Q: What does DFT-r2SCAN give for In2BrCl (Pm) (remark: doubtful: the cell and its end members may not have kept one structure)?
A: The enthalpy of mixing ΔH_mix from the Cmcm end members InBr and InCl is 6.946 meV atom⁻¹.